tin at the Σ7 (321)[-111] symmetric tilt grain boundary in fcc gold, solute coverage of one atom per 0.95 nm² by r²SCAN (remark: not checked against measurements) → solute segregation energy at the as-cleaved fracture surface, no redistribution to more stable sites, relative to a substitutional site in bulk Au (negative means attraction to the surface) -0.89 eV